Relaxed structures from a DFT study of the aqueous cleavage of the Ga-N bond of GaCl2(H2O)-NH2 (a cluster model of GaN) by acid hydrolysis with H3O⁺; 3 further explicit waters, hydrolysis

They can include metastable forms and fragments. Learned potentials proposed many of the starting structures.

The reactants' complex (2 Cl, 1 Ga, 13 H, 1 N and 5 O atoms, charge +1, singlet), relaxed in B3LYP-D4 in a continuum of water:
22
pbc="F F F"
O -1.607 -0.612 0.494
Ga -0.75 0.148 -1.232
Cl -1.803 -1.459 -2.513
Cl -2.329 1.833 -1.34
N 0.376 0.849 -2.796
O -0.399 -0.557 2.906
O 0.412 1.407 -0.015
O 1.855 -0.311 1.421
O 0.782 -1.225 -0.847
H -1.142 -0.532 1.373
H -2.513 -0.29 0.635
H -0.205 1.051 -3.614
H 0.868 1.712 -2.549
H 1.082 0.166 -3.085
H -0.621 -1.345 3.429
H -0.128 1.997 0.536
H -0.627 0.198 3.473
H 1.042 0.941 0.596
H 1.213 -0.472 2.151
H 2.744 -0.278 1.807
H 1.29 -1.077 -0.006
H 0.461 -2.142 -0.823
